HSE run on Pb6Se5 in C2/m, (010) surface plane, 6.3 Å film (remark: doubtful: this k-mesh is coarse for a metal) finished: ionization potential = 5.02 eV
PBEsol+D3 run on Cd3HgZnS5 in R3m, (11-20) surface, 6.1 Å film finished: ionization potential = 5.67 eV
OFR2 run on BiGaSnTe in R3m, 2D sheet, 2 layers (remark: doubtful) finished: ionization potential = 3.90 eV
HSE run on lacunar spinel V4GaSe8 in F-43m, (001) surface, 10.0 Å film (remark: doubtful: the cells may differ in a second way, such as a distortion that only some of them made, so their differences needn't come from the stated change) finished: ionization potential = 6.25 eV
GGA-PBEsol run on LiCl in P42/mnm, (101) surface, 10.1 Å film finished: ionization potential = 7.38 eV
r2SCAN+D3(BJ) run on Cu2TeBr6 in R-3, 2D sheet, 1 layer finished: ionization potential = 5.96 eV
DFT-LDA run on CdAlCl4 in P-1, 2D sheet, 2 layers finished: ionization potential = 6.61 eV
GGA-PBEsol run on Sr2Si in Pnma, (110) surface, 8.6 Å film finished: ionization potential = 2.52 eV
HSE run on FeSeS in P213, (001) surface, 8.3 Å film finished: ionization potential = 5.88 eV
rVV10 run on CaThI6 in C2/m, 2D sheet, 2 layers finished: ionization potential = 6.45 eV
HSE06+D3 run on InGa3Se4 in Cm, 2D sheet, 2 layers (remark: doubtful) finished: ionization potential = 6.14 eV
HSE run on NaC (sodium carbide) in Immm, (010) surface plane, 16.2 Å film finished: ionization potential = 6.06 eV
HSE run on Sr2InNbO6 in P2_1/c, (010) surface plane, 8.6 Å film finished: ionization potential = 6.66 eV
r²SCAN run on CaV3O8 in C2/m, (110) surface, 14.0 Å film finished: ionization potential = 5.30 eV
WC run on KHS (potassium bisulfide) in Cmcm, (100) surface plane, 4.6 Å film finished: ionization potential = 4.82 eV
r2SCAN-L run on LuVO4 (lutetium orthovanadate) in P2/c, (001) surface plane, 7.6 Å film finished: ionization potential = 7.29 eV